Computed values

With r2SCAN+rVV10//rev-vdW-DF2, we obtain for the reaction HBr* → Br* + H* on Si-terminated C54-TiSi2(111) (remark: the same calculation in rev-vdW-DF2 missed its lab check; the saddle is mainly another motion than the bond's breaking) a barrier height from the adsorbed reactant to the transition state of 0.00 eV and an apparent activation barrier, referenced to the gas-phase reactant of -0.26 eV.
Calculations on MoO(OH)* → MoO* + OH* on Si-terminated Mo₅Si₃(110) with RPBE//rev-vdW-DF2 (remark: only an estimate, as no saddle converged) yield a barrier height from the adsorbed reactant to the transition state of 0.42 eV.
With rev-vdW-DF2, we obtain for CH₂CN* dissociation into CH₂* and CN* on the Co/Si-terminated CoSi(100) surface (remark: this method missed its lab check) a barrier height from the adsorbed reactant to the transition state of 0.95 eV.
With optB88-vdW//rev-vdW-DF2, we obtain for the reaction cyclo[CH(O)CHCH2CHCHCH]* → cyclo[CCH(O)CHCH2CHCH]* + H* on Ir(211) (remark: the same calculation in rev-vdW-DF2 missed its lab check) a barrier height from the adsorbed reactant to the transition state of 1.12 eV.